Simulation summary

BaSrSnTiO6 (space group F-43m) by WC (remark: doubtful: it includes the strain energy of another functional's geometry) => excess enthalpy over a mechanical mixture of Fm-3m Ba2SnTiO6 and Fm-3m Sr2SnTiO6 5.157 meV atom⁻¹